| Crystal | Case | Method | Remark | Quadrupole coupling C_Q of ⁶⁷Zn [MHz] |
|---|---|---|---|---|
| a-InGaZnO4 (cooling rate 3 K/ps) | Zn atom (bonded to 4 O; 2.44 Å from the defect) at interstitial H (charge +1; as a hydroxyl; nearest metals Zn at 2.4 Å, In at 2.7 Å, Zn at 2.9 Å, Ga at 3.0 Å and Zn at 3.0 Å) | LAK on r2SCAN geometries | such values missed their lab check; a learned potential made the glass; includes a lasting rearrangement of the glass; the sign means little, as η is near 1 | -7.6 |